First-principles data

Crystal, Space group, Functional, Plasma frequency [eV], Rms Fermi velocity [×10⁵ m/s], Resistivity times mean free path [×10⁻¹⁶ Ω m²], Lowest plasma frequency [eV], Highest plasma frequency [eV], Resistivity times mean free path along best axis [×10⁻¹⁶ Ω m²]
Co4Ni7Ir, P-1, DFT (r2SCAN), 4.69, 3.27, 9.42, 4.48, 4.98, 8.18
Rh5Pt4, I4/mmm, DFT (r2SCAN), 7.17, 4.11, 4.47, 7.08, 7.35, 4.19
Sr2Ca3Au4, P2_1/c, DFT (r2SCAN), 2.64, 3.79, 28.6, 2.37, 2.93, 24.4
VS2, C2/m, r2SCAN+rVV10, 0.71, 1.81, 214, 0.34, 0.87, 145
TiV5W4, P4/mmm, DFT (r2SCAN), 5.50, 4.16, 7.48, 3.74, 6.19, 5.86
Ca2Ni2Sn3, C2/m, DFT (r2SCAN), 4.11, 5.48, 16.9, 3.74, 4.57, 13.5
Ca3MgPd3, Cmcm, DFT (r2SCAN), 3.71, 5.79, 21.6, 3.54, 3.97, 19.8
CaPtGaSn, Cmc2_1, DFT (r2SCAN), 4.38, 7.51, 20.2, 3.91, 5.17, 14.6
TaWB3, Cmcm, DFT (r2SCAN), 5.66, 6.64, 10.8, 3.81, 6.54, 8.30
Mo3Mn8Ru, P3m1, DFT (r2SCAN), 1.44, 1.07, 28.6, 1.19, 1.54, 25.0
Y2ZnGa3, Imm2, DFT (r2SCAN), 4.58, 5.69, 14.3, 4.38, 4.75, 12.4
CoAuZn5, P4/mmm, DFT (r2SCAN), 5.05, 6.34, 14.0, 3.47, 5.68, 11.9
UPdPt6, P4/mmm, DFT (r2SCAN), 3.62, 3.42, 14.3, 3.35, 3.75, 13.8
SrCo2Ga9, P6/mmm, DFT (r2SCAN), 3.41, 7.56, 32.8, 3.14, 3.89, 25.9
HfCu8In3, R3m, DFT (r2SCAN), 3.57, 5.34, 24.6, 3.56, 3.58, 24.3
ScMg2, C2/m, DFT (r2SCAN), 3.25, 3.98, 20.4, 2.81, 3.50, 18.2